DFT results

- amorphous Si3N4 with 4.3 NH2 and 4.3 NH per nm², reaction HCOOH → O2CH* + H* (by O-H scission, opening one of the surface's Si-N bonds), 1.16 nm² cell, gas at 10 Pa: transition-state theory on optB88-vdW//r2SCAN+rVV10 (remark: r2SCAN+rVV10 missed its lab check on sticking probabilities; its edge-sharing tetrahedra may be unusually reactive; one patch of a glass that a learned potential made; the saddle may be that of another motion; the slab has a lower form; with estimated vibrations) common logarithm of the forward reaction rate coefficient (per second, from the adsorbed state) at 250 °C 9.6
- ZrB2 in P6/mmm, interstitial H, most stable site, H next to 1 B, H taken from H2 gas: RPBE on rescaled r2SCAN geometries (remark: not checked against measurements) solution energy without ZPE correction 1.52 eV, energy of dissolution (r2SCAN ZPVE included) 1.66 eV
- amorphous In-Ga-Zn oxide (In:Ga:Zn = 10:1:1), In atom (bonded to 5 O; 3.02 Å from the defect) at interstitial H (charge +1; as a hydroxyl; nearest metals In at 2.7 Å, In at 2.7 Å, In at 2.8 Å, In at 2.8 Å and In at 2.9 Å): HSE06 on r2SCAN geometries (remark: such values missed their lab check, which had only other elements; a learned potential made the glass) ¹¹⁵In nuclear quadrupole coupling constant (C_Q) -111 MHz
- monoclinic HfO2, Ba_{Hf}, net spin 1 μB at charge -1 and 0 μB at charge -2: r²SCAN (remark: one charge is never the lowest (negative U); such values missed their lab check) FWHM at 0 K of the luminescence from electron capture by a centre of charge -1 0.53 eV
- orthorhombic Ir1 Si1 Zr1 in #62, r2SCAN structure, axes b < a < c: r2SCAN + spin-orbit coupling + Boltzmann transport with a constant mean free path (remark: the same calculation in r2SCAN missed its lab check; the mean Hall coefficient's sign depends on the scattering that is assumed) apparent carrier concentration from the magnitude of the mean Hall coefficient at 295 K 11.2 ×10²² cm⁻³, ratio of Hall mobility to mean free path (in nm) at 295 K 0.283 cm² V⁻¹ s⁻¹
- gas-phase dissociation PPhCl2 → PCl2 + Ph: PBE0-D3(BJ)//ωB97X-D3(BJ) (remark: not checked against measurements) D_0 3.30 eV
- a-SiO2 slab with 4.1 surface OH per nm², FC6H4NH2 adsorbed, 1.45 nm² cell: r2SCAN+rVV10 (remark: one patch of a glass that a learned potential made; the slab has a lower form) μ_cell(after adsorption) − μ_cell(before adsorption), positive for the positive end outward 0.27 e Å, zero-point energy (ZPE) contribution to the adsorption energy 0.06 eV, entropy change on adsorption (harmonic approximation, 250 °C, 1 bar) -196 J/(mol K)
- Si0.5Ge0.5(100)-2×1 capped with one F per dimer atom, etch step (*Ge)2(*SiF)GeF + H(g) → (*Ge)2GeHF + *SiF• (H• breaking the Ge-Si dimer bond, from the Ge side), 1.22 nm² cell: r2SCAN+rVV10 (remark: one random arrangement of the alloy) ZPE(product) − ZPE(separated reactants) 0.18 eV
- the reaction Al(CH3CH(CH2)CH3)2(Me-amd)* → Al(CH3CH(CH2)CH3)2* + Me-amd* on Al/Sc-terminated Al3Sc(111), Me-amd: N,N'-dimethylacetamidinate: r2SCAN+rVV10//rev-vdW-DF2 (remark: this method puts whole depositions too far uphill) reaction energy with each species adsorbed separately -0.42 eV
- Sn at a (10-11)[1-210] STGB in hcp Ru, substituting for Ru, 2.53 solute atoms per nm²: r2SCAN + Landauer transport (remark: this method missed its lab check on pure metals' clean boundaries; may not be converged) ΔγGB (specific resistance change from the clean GB) 0.32 fΩ m², resistance-area product 0.604 fΩ m², mean electron reflectance 49.5 %, Landauer conductance per unit cross-sectional area 0.8199 ×10¹⁵ S/m²
- diamond cubic Si, Ti_{Si}, charge 0, atom: Si with 3 Si at 2.34 Å and 1 Ti at 2.51 Å, 2.5 Å from the defect: HSE06 ΔSCF on r2SCAN geometries (remark: such values missed their lab check; one k-point can split like atoms by about 0.3 eV; the frozen core may make Si's shifts 10 to 20% too large) EB(Si 2p) − EB(Si 2p, perfect crystal) -0.62 eV
- anatase TiO2 with 2 Al for Ti and 1 O vacancy in 8 formula units, one quasi-random cell, stress-free, space group P-1, the ideal anatase cell's axes a ≤ b, single domain at 0 K and fixed strain: PBEsol (remark: the same calculation in r2SCAN+rVV10 missed its lab check; the anatase cell is partly reconstructed) lowest principal static k-value 14.4, median eigenvalue of the static permittivity tensor εs 19.7, static dielectric constant εs (largest principal component) 24.0
- amorphous 3:1:2 indium-gallium-zinc oxide, Zn atom (bonded to 4 O at 1.86 to 2.08 Å), defect-free, quenched sample 6: r²SCAN (remark: such values missed their lab check; a learned potential made the glass) ⁶⁷Zn C_Q -32.6 MHz, EFG tensor asymmetry 0.54
- BuPO3H2 adsorbed on Mo(110), with half a layer of O in threefold hollows (2×1), coverage 0.55 per nm², intact: r2SCAN+rVV10 (remark: not checked against measurements; at best metastable, as a reacted form is lower in r2SCAN+rVV10) E_ads (negative for stable adsorption) -2.46 eV
- a-TiO2 slab with 4.1 surface OH per nm², butylphosphonic acid adsorbed, 1.46 nm² cell, gas at 10 Pa: transition-state theory on rev-vdW-DF2//r2SCAN+rVV10 (remark: not checked against measurements; one patch of a glass that a learned potential made) log10 of the fractional coverage of physisorbed or chemisorbed intact molecules in equilibrium with the gas at 250 °C, not counting reactions 0.0
- removal of one neutral oxygen atom from OsOF3⁺ in vacuum to leave OsF3⁺: ωB97M-V//ωB97X-D3(BJ) (remark: not checked against measurements; unsure, as CCSD(T) disagrees) D(0 K) 4.19 eV